## glassy ZrSiO$_{4}$, one Ar atom, at one cell's bottleneck, in a ring of 3 Zr, 4 Si and 7 O atoms, centred 1.46 Å from the nearest atom of the undisturbed glass, closest contact Ar to O 2.47 Å, at the transition state
r2SCAN+rVV10 results
remark: a learned potential made the glass; bonds of the glass change
q$_{Bader}$(Ar): -0.02 e
Δr$_{max}$ of the host atoms: 1.18 angstrom
E$_{strain}$ (glass): 1.38 eV

## pristine (001) facet of m-HfO$_{2}$, surface Hf atom (bonded to 4 O, and to 2 F of the adsorbate; 0.8 Å below the adsorbate-free surface's top heavy atom) beside reacted BF3 (split into BF2 (on Hf and O) and F (on Hf)), at a coverage of 0.95/nm²
HSE06 ΔSCF on r2SCAN+rVV10 geometries results
remark: its lab check passed, but had no case like this; the surface is metastable, as it has a lower form; other products may be lower; less sure for a transition metal in a compound
Hf 4f7/2 CLS relative to the substrate component: 0.29 eV

## wurtzite aluminium nitride (#186), Hf-for-Al substitution adjacent to a Zr-for-Al substitution, charge -1, spin 1/2, about Cs symmetry, nucleus: Zr with 5 N at 2.11 to 2.67 Å, part of the defect and with the most spin
r2SCAN on HSE06 geometries results
remark: not checked against measurements; the sign means little, as η is near 1
⁹¹Zr quadrupole coupling constant C$_{Q}$: 25.3 MHz

## TiSi$_{2}$(131) surface step CH$_{3}$I(ad) → CH$_{3}$(ad) + I(ad) (Strukturbericht C54, Si/Ti-terminated, cell edges a < b < c)
r2SCAN+rVV10//rev-vdW-DF2 results
remark: the same calculation in rev-vdW-DF2 missed its lab check
forward activation barrier from the adsorbed reactant: 0.45 eV
transition-state energy referenced to the vapor-phase reactant: -0.69 eV

## bare (0001)-oriented ruthenium surface, C atom (bonded to O and Co, and to 3 Ru of the surface) of intact adsorbed Co(CO)3(NO), at a coverage of 0.99/nm²
RPBE ΔSCF on r2SCAN+rVV10 geometries results
remark: not checked against measurements; partly dissociated, with a bond stretched by over 18%
C 1s BE shift (adsorbate-free surface WF added, ref. C bound to O and Co in Co(CO)$_{3}$(NO) gas): -3.22 eV

## ZB gallium monoarsenide, B-for-Ga substitution adjacent to Ga on the As site, charge -1, spin 1/2, about Cs symmetry, nucleus: Ga with 3 As at 2.46 to 2.52 Å and 1 Ga at 2.52 Å, 2.52 Å from the atom with the most spin, mean of 2 alike
PBEsol on HSE06 geometries results
net unpaired spin inside the atomic Voronoi polyhedron: 0.118 electrons

## aqueous OH⁻ cleaving the Si-Si bond of SiF$_{3}$-SiH$_{2}$PH$_{2}$ (phosphorus-doped Si, cluster model), plus 3 explicit H2O, etchant conc. 1 M, proceeding associatively
ωB97M-V/SMD//B3LYP-D4 results
remark: this method missed its lab check
ΔG‡ component at 25 °C from the electronic energy in vacuum: 44.3 kJ/mol
continuum solvation correction ΔΔG_solv to the free-energy barrier at 25 °C: 32.0 kJ/mol
ΔZPE‡ at 25 °C: -7.2 kJ/mol
ΔH$_{therm}$ contribution to ΔG‡(25 °C): -0.4 kJ/mol
contribution of the entropy of activation to ΔG‡ at 25 °C (−TΔS‡): -0.2 kJ/mol

## amorphous mixed oxide of indium, gallium and zinc in the atomic proportions 1:4:1, O vacancy (charge +1; the missing O was bonded to 1 Ga and 2 Zn; nearest metals Ga at 1.8 Å, Zn at 2.0 Å, Zn at 2.3 Å, Ga at 3.2 Å and Ga at 3.5 Å)
HSE results
remark: not checked against measurements; a learned potential made the glass
energy measured from the midpoint of the two neighbouring charge states' energies (never thermodynamically stable if positive): 1.02 eV